Simulation summary

Q: What does HSE06 give for the complex formed by a gallium substitutional on aluminum and a nitrogen vacancy (Ga_{Al}–V_{N}) in aluminum nitride (AlN) (net spin 0 μB at charge +3 and 1 μB at charge +2)?
A: The transition level ε(2+/3+) measured from the VBM is 0.84 eV and the transition level ε(2+/3+) measured down from the CBM is 4.76 eV.

Q: What does HSE06 give for a scandium substitutional on magnesium (Sc_{Mg}) in cubic Mg3CdTe4 (space group P-43m, cubic) (an ordered alloy) (remark: spin-orbit coupling matters here, and is left out; less sure for a partly filled d or f shell; the host's gap may be too narrow; this method missed its lab check)?
A: The transition level ε(0/1+) measured from the VBM is 2.15 eV and the transition level ε(0/1+) measured down from the CBM is 0.61 eV.

Task: estimate the HSE06 result for the complex formed by a substitutional bismuth atom and the silicon self-interstitial (Bi_{Si}–Si_{i}) in silicon (Si) (net spin 0 μB at charge +1 and 1 μB at charge 0, in a metastable form at charge +1) (remark: it has rearranged away from the named sites).
Answer: transition level ε(0/1+) measured from the VBM 0.31 eV and transition level ε(0/1+) measured down from the CBM 0.83 eV

Q: What does DD-r2SCAN give for Al on Si's site next to a vacancy of C in 4H-SiC (space group P63mc) (in its lowest form at each charge) (remark: the spin is unsure; not checked against measurements)?
A: The transition level ε(1-/0) measured from the VBM is 2.66 eV, the pressure derivative of the (0/-1) level position above the valence-band maximum is -3 meV/GPa and the d[EC − ε(0/-1)]/dP is 6 meV/GPa.

Task: estimate the HSE06 result for interstitial Al in MgZn7Se8 (space group F-43m) (an ordered alloy) (remark: a lower state may be missing; the guest may have taken a host atom's site; the host's gap may be too narrow; this method missed its lab check).
Answer: transition level ε(1+/3+) measured from the VBM 1.70 eV and transition level ε(1+/3+) measured down from the CBM 0.80 eV

Q: What does HSE06 give for interstitial Au in ceria (CeO2) (space group Fm-3m) (remark: a lower state may be missing; spin-orbit coupling matters here, and is left out; less sure for a partly filled d or f shell; r2SCAN misplaces the host's 4f levels; an unsure finite-size correction; the host's gap may be too narrow; this method missed its lab check)?
A: The transition level ε(3+/5+) measured from the VBM is 0.65 eV and the transition level ε(3+/5+) measured down from the CBM is 2.98 eV.

Q: What does DD-r2SCAN give for a sulfur substitutional on oxygen (S_{O}) in HZO (HfZrO4) (space group Pc, monoclinic) (on the O site with 2 Hf + 1 Zr neighbours at a mean 2.11 Å, net spin 0 μB at charge +2 and 1 μB at charge +1, in a metastable form at charge +1) (remark: one charge is never the lowest (negative U))?
A: The transition level ε(1+/2+) measured from the VBM is 2.66 eV and the transition level ε(1+/2+) measured down from the CBM is 3.67 eV.

Q: What does HSE06 give for a substitutional cadmium atom (Cd_{C}) in cubic diamond (carbon) (net spin 2 μB at charge 0 and 1 μB at charge -1)?
A: The transition level ε(1-/0) measured from the VBM is 2.52 eV and the transition level ε(1-/0) measured down from the CBM is 2.77 eV.

Q: What does DD-RSH-CAM give for a zirconium substitutional on silicon (Zr_{Si}) in tetragonal hafnium silicate (HfSiO4) (space group I4_1/amd, tetragonal) (remark: less sure for a partly filled d or f shell; a charge may not be stable; the carriers may be the host's own)?
A: The transition level ε(1-/0) measured from the VBM is 7.78 eV, the transition level ε(1-/0) measured down from the CBM is 1.12 eV, the transition level ε(2-/1-) measured from the VBM is 7.83 eV and the transition level ε(2-/1-) measured down from the CBM is 1.06 eV.

Q: What does HISS give for a rhodium substitutional on gallium (Rh_{Ga}) in monoclinic gallium oxide (on the Ga site with 6 O neighbours at a mean 2.00 Å, net spin 1 μB at charge +1 and 0 μB at charge 0) (remark: this method missed its lab check)?
A: The transition level ε(0/1+) measured from the VBM is 1.85 eV and the transition level ε(0/1+) measured down from the CBM is 3.54 eV.

Task: estimate the DD-r2SCAN result for a silver substitutional on zirconium (Ag_{Zr}) in monoclinic zirconia (net spin 1 μB at charge -2 and 0 μB at charge -3).
Answer: transition level ε(3-/2-) measured from the VBM 3.17 eV and transition level ε(3-/2-) measured down from the CBM 2.84 eV

Task: estimate the r2SCAN with HSE06 band edges result for interstitial chlorine (Cl_{i}) in rutile (titanium dioxide) (remark: a lower state may be missing; an unsure finite-size correction; the host's gap is unsure; the guest may have taken a host atom's site).
Answer: transition level ε(3+/5+) measured from the VBM 1.36 eV and transition level ε(3+/5+) measured down from the CBM 2.02 eV

Task: estimate the DD-RSH-CAM result for a platinum substitutional on gallium (Pt_{Ga}) in tetragonal GaAlSb2 (space group P-4m2, tetragonal) (an ordered alloy) (remark: spin-orbit coupling matters here, and is left out; less sure for a partly filled d or f shell; a charge may not be stable).
Answer: transition level ε(2-/1-) measured from the VBM 0.92 eV and transition level ε(2-/1-) measured down from the CBM 0.24 eV

Task: estimate the DD-RSH-CAM result for an erbium substitutional on molybdenum (Er_{Mo}) in 2H-molybdenum diselenide (remark: the carriers may be the host's own; this method missed its lab check; 4f levels left out).
Answer: transition level ε(1-/0) measured from the VBM 0.30 eV, transition level ε(1-/0) measured down from the CBM 1.09 eV, transition level ε(2-/1-) measured from the VBM 0.75 eV and transition level ε(2-/1-) measured down from the CBM 0.63 eV

Task: estimate the HSE06 result for a silicon vacancy (V_{Si}) in zircon-type ZrSiO4 (net spin 0 μB at charge -2 and 1 μB at charge -3, in a metastable form at charge -3) (remark: one charge is never the lowest (negative U)).
Answer: transition level ε(3-/2-) measured from the VBM 5.78 eV and transition level ε(3-/2-) measured down from the CBM 0.68 eV

Task: estimate the DD-RSH-CAM result for Mg on Al's site in InAl7N8 (space group Cm) (an ordered alloy, on the 2a site with 4 N neighbours at a mean 1.91 Å) (remark: this method missed its lab check).
Answer: transition level ε(0/1+) measured from the VBM 0.45 eV and transition level ε(0/1+) measured down from the CBM 4.77 eV